DFT results

With r2SCAN+rVV10, we obtain for a surface Cu atom (bonded to 9 Cu, and to C of the adsorbate; 0.2 Å above the adsorbate-free surface's top heavy atom; one of 2 alike) beside the adsorbed product of the step W(CO)6 → W(CO)5* + CO* on bare Cu(111) (coverage 1.14 per nm²) (remark: the product may have lower forms) a d_min(Cu–Cu) of 2.49 Å, a maximum bond distance r_max(Cu–Cu) of 2.62 Å and a Cu–C bond length to the adsorbate of 2.45 Å.